{"compound": "wurtzite GaN", "space_group": "P63mc", "system": "Co on Ga's site, charge -1, spin 3/2, about C3v symmetry, nucleus: Ga with 4 N at 1.91 to 1.96 Å, 3.18 Å from the atom with the most spin, mean of 6 alike", "method": "HSE06 hybrid DFT", "remark": "the isotropic part lacks core polarization", "isotropic ⁶⁹Ga hyperfine coupling a [MHz]": 2.69, "axial ⁶⁹Ga hyperfine coupling b (A∥ = a + 2b) [MHz]": -0.47}